Simulation summary

formula	space group	theory	ΔHf [eV/atom]
W2TaTi	P4mm, No. 99	DFT-PBE	0.00